Simulation summary

| compound | space group | case | theory | DOS within ~0.4 eV of E$_F$ [states/eV per atom] |
|---|---|---|---|---|
| Mo$_2$WPt$_6$Cu$_3$ | Cmmm | -1% biaxial strain in the (001) plane | HISS | 0.394 |